{"formula": "Ca6As2PN", "sg": "P21/c", "xc": "r2SCAN+rVV10", "mean Ca Bader volume [Å³]": 15.1, "mean As Bader volume [Å³]": 47.5, "mean P Bader volume [Å³]": 38.1, "mean N Bader volume [Å³]": 22.7}